{"compound": "hydroxylated monoclinic HfO2(-111) (2.3 terminal + 2.3 bridging OH nm⁻²) after adsorbing 4.6 HCl nm⁻²", "system": "reaction HCl(g) → HCl(surface, split or whole), surface unit cell of 1.31 nm²", "method": "RPBE//r2SCAN+rVV10", "remark": "not checked against measurements", "average reaction energy from zero to this coverage [eV]": -0.82, "mean energy change of the reaction on going from 3.1 nm⁻² to this coverage [eV]": -0.35}
{"compound": "initially bare Mo(100), after adsorbing 1.3 Cl per nm²", "system": "reaction Cl(g) → Cl(surface), 0.79 nm² cell", "method": "rev-vdW-DF2//r2SCAN+rVV10", "remark": "r2SCAN+rVV10 missed its lab check; a rebuilt layer, which a real surface needn't reach; r2SCAN+rVV10's magnetism here may be an artefact", "average reaction energy from zero to this coverage [eV]": -4.57}
{"compound": "initially clean Al(111) after adsorption of 14.5 N atoms per nm²", "system": "reaction NH3(g) → N(surface) + 3/2 H2(g), surface unit cell of 0.83 nm²", "method": "RPBE//r2SCAN+rVV10", "remark": "r2SCAN+rVV10 missed its lab check; a rebuilt layer, which a real surface needn't reach", "average reaction energy from zero to this coverage [eV]": -0.64}
{"compound": "initially clean rutile TiO2(110) with 7.8 O atoms per nm² each replaced by 2 Cl atoms", "system": "reaction O(surface) + Cl2(g) → 2 Cl(surface) + 1/2 O2(g), surface unit cell of 1.15 nm²", "method": "rev-vdW-DF2//r2SCAN+rVV10", "remark": "not checked against measurements; a rebuilt layer, which a real surface needn't reach; sensitive to the slab's thickness", "average reaction energy from zero to this coverage [eV]": 0.49}
{"compound": "silicon (100) surface, initially bare with p(2×2) buckled dimers, with 13.5 × 10¹⁴ Br atoms/cm² adsorbed", "system": "reaction Br(g) → Br(surface), surface unit cell of 1.18 nm²", "method": "r2SCAN+rVV10", "remark": "this method missed its lab check on metals; a rebuilt layer, which a real surface needn't reach", "average reaction energy from zero to this coverage [eV]": -2.93}
{"compound": "initially clean AlN(10-10) with 9.7 adsorbed HCl molecules per nm²", "system": "reaction HCl(g) → HCl(surface, split or whole), surface unit cell of 0.93 nm²", "method": "RPA@PBEsol//r2SCAN+rVV10", "remark": "not checked against measurements; a rebuilt layer, which a real surface needn't reach", "average reaction energy from zero to this coverage [eV]": -2.13}
{"compound": "rearranged form of bare β-Si3N4(0001), after replacing 2.7 N per nm² by 3 F each", "system": "reaction N(surface) + 3 HF(g) → 3 F(surface) + NH3(g), 1.50 nm² cell", "method": "HSE06//r2SCAN+rVV10", "remark": "not checked against measurements; a rebuilt layer, which a real surface needn't reach; its edge-sharing tetrahedra may be unusually reactive; this coverage is unstable against its neighbours, or a lower structure was missed", "average reaction energy from zero to this coverage [eV]": -7.26, "mean energy change of the reaction on going from 2.0 nm⁻² to this coverage [eV]": -2.02}
{"compound": "α-quartz SiO2(0001) with 9.7 geminal silanols per nm², after replacing 0.7 OH per nm² by Cl", "system": "reaction OH(surface) + 1/2 Cl2(g) → Cl(surface) + 1/2 O2(g) + 1/2 H2(g), 1.44 nm² cell", "method": "RPBE//r2SCAN+rVV10", "remark": "not checked against measurements", "average reaction energy from zero to this coverage [eV]": 1.94}
{"compound": "NiSi(010) (Pnma, b < a and b < c) with 0.9 Cl atoms per nm² adsorbed on the clean surface", "system": "reaction 1/2 Cl2(g) → Cl(surface), surface unit cell of 1.13 nm²", "method": "RPBE//r2SCAN+rVV10", "remark": "not checked against measurements; the starting surface has a lower form", "average reaction energy from zero to this coverage [eV]": -2.07}
{"compound": "F-substituted, OH-terminated amorphous Al2O3 (rearranged, 1.8 OH nm⁻² replaced)", "system": "reaction OH(surface) + HF(g) → F(surface) + H2O(g), surface unit cell of 1.11 nm²", "method": "HSE06//r2SCAN+rVV10", "remark": "not checked against measurements; one patch of a glass that a learned potential made", "average reaction energy from zero to this coverage [eV]": -0.53, "mean energy change of the reaction on going from 0.9 nm⁻² to this coverage [eV]": -0.45}
{"compound": "initially bare TiN(100), after replacing 8.4 N per nm² by 3 F each", "system": "reaction N(surface) + 3/2 F2(g) → 3 F(surface) + 1/2 N2(g), 0.71 nm² cell", "method": "r2SCAN+rVV10", "remark": "not checked against measurements; a rebuilt layer, which a real surface needn't reach", "average reaction energy from zero to this coverage [eV]": -10.85}
{"compound": "fluorinated bixbyite In2O3(111), with 3.4 bridging F per nm², after adsorbing 3.4 HF per nm²", "system": "reaction HF(g) → HF(surface, split or whole), 1.78 nm² cell", "method": "HSE06//r2SCAN+rVV10", "remark": "not checked against measurements; a rebuilt layer, which a real surface needn't reach", "average reaction energy from zero to this coverage [eV]": -1.09, "mean energy change of the reaction on going from 2.3 nm⁻² to this coverage [eV]": -1.10}
{"compound": "initially clean InP(110) after adsorption of 4.1 Cl atoms per nm²", "system": "reaction Cl(g) → Cl(surface), surface unit cell of 1.47 nm²", "method": "HSE06//r2SCAN+rVV10", "remark": "r2SCAN+rVV10 missed its lab check on metals; a rebuilt layer, which a real surface needn't reach", "average reaction energy from zero to this coverage [eV]": -3.09}
{"compound": "initially clean Cu(111) after adsorption of 4.6 N atoms per nm²", "system": "reaction 1/2 N2(g) → N(surface), surface unit cell of 0.66 nm²", "method": "r2SCAN+rVV10", "remark": "this method missed its lab check; a rebuilt layer, which a real surface needn't reach", "average reaction energy from zero to this coverage [eV]": 0.92, "mean energy change of the reaction on going from 1.5 nm⁻² to this coverage [eV]": 0.77}
{"compound": "H-passivated Si0.5Ge0.5(100)-2×1 (1 H/dimer atom) at an added O coverage of 0.8 atoms nm⁻²", "system": "reaction H2O(g) → O(surface) + H2(g), surface unit cell of 1.23 nm²", "method": "r2SCAN+rVV10", "remark": "this method missed its lab check on metals; a rebuilt layer, which a real surface needn't reach; one random arrangement of the alloy", "average reaction energy from zero to this coverage [eV]": -1.14}
{"compound": "initially unpassivated, dimerized diamond (100) in the symmetric (2×1) structure, after adsorbing 15.8 hydrogen atoms per nm²", "system": "reaction H(g) → H(surface), surface unit cell of 1.01 nm²", "method": "HSE06//r2SCAN+rVV10", "remark": "r2SCAN+rVV10 missed its lab check on metals; r2SCAN+rVV10's magnetism here may be an artefact", "average reaction energy from zero to this coverage [eV]": -4.30}
{"compound": "initially bare ZrO2(-111) (monoclinic phase) + 0.8 HCl/nm² adsorbed", "system": "reaction HCl(g) → HCl(surface, split or whole), surface unit cell of 1.33 nm²", "method": "r2SCAN+rVV10", "remark": "not checked against measurements", "average reaction energy from zero to this coverage [eV]": -2.16}
{"compound": "monolayer MoS2 with 8.6 H per nm² adsorbed", "system": "reaction H(g) → H(surface), surface unit cell of 1.40 nm²", "method": "HSE06//r2SCAN+rVV10", "remark": "not checked against measurements; a rebuilt layer, which a real surface needn't reach", "average reaction energy from zero to this coverage [eV]": -1.34}
{"compound": "initially clean RuAl(110) after adsorption of 8.0 O atoms per nm²", "system": "reaction H2O(g) → O(surface) + H2(g), surface unit cell of 1.00 nm²", "method": "r2SCAN+rVV10", "remark": "this method missed its lab check; a rebuilt layer, which a real surface needn't reach; r2SCAN+rVV10's magnetism here may be an artefact", "average reaction energy from zero to this coverage [eV]": -1.27}
{"compound": "clean p(2×2)-reconstructed Ge(100) surface with asymmetric (buckled) dimers after uptake of 0.8 HF/nm²", "system": "reaction HF(g) → HF(surface, split or whole), surface unit cell of 1.28 nm²", "method": "RPBE//r2SCAN+rVV10", "remark": "r2SCAN+rVV10 missed its lab check on metals", "average reaction energy from zero to this coverage [eV]": -1.06}
{"compound": "(0001)-oriented GaN with OH (θ = 0.75) and H2O (θ = 0.25) on separate top Ga atoms, after F-for-OH substitution at an areal density of 2.9 × 10¹⁴ cm⁻²", "system": "reaction OH(surface) + 1/2 F2(g) → F(surface) + 1/2 O2(g) + 1/2 H2(g), surface unit cell of 1.05 nm²", "method": "r2SCAN+rVV10", "remark": "not checked against measurements; the polar slab has an unscreened field; the starting surface has a lower form", "average reaction energy from zero to this coverage [eV]": -0.65}
{"compound": "rearranged form of bare C54-TiSi2(001), after adsorbing 0.6 Cl per nm²", "system": "reaction HCl(g) → Cl(surface) + 1/2 H2(g), surface unit cell of 1.57 nm²", "method": "rev-vdW-DF2//r2SCAN+rVV10", "remark": "not checked against measurements; a rebuilt layer, which a real surface needn't reach", "average reaction energy from zero to this coverage [eV]": -1.75}
{"compound": "rearranged fluorine-terminated β-Ga2O3(010) slab (terminal and bridging F) after HF adsorption at 4.4 molecules nm⁻²", "system": "reaction HF(g) → HF(surface, split or whole), surface unit cell of 1.37 nm²", "method": "RPBE//r2SCAN+rVV10", "remark": "not checked against measurements; a rebuilt layer, which a real surface needn't reach", "average reaction energy from zero to this coverage [eV]": -0.55, "mean energy change of the reaction on going from 2.9 nm⁻² to this coverage [eV]": -0.52}
{"compound": "Ru(0001) precovered with 1/4 ML O in hcp hollow sites (2×2) after adsorption of 15.9 F atoms per nm²", "system": "reaction HF(g) → F(surface) + 1/2 H2(g), surface unit cell of 1.01 nm²", "method": "r2SCAN+rVV10", "remark": "this method missed its lab check; a rebuilt layer, which a real surface needn't reach", "average reaction energy from zero to this coverage [eV]": 0.20}